Calculated properties

Pt5Sn (space group P-62m); r2SCAN; minimum optical phonon frequency ω_min at the Γ point (imaginary modes negative) 39.99 cm-1
VMoSi4C6 (space group P3m1); PBEsol; minimum optical phonon frequency ω_min at the Γ point (imaginary modes negative) 76.99 cm-1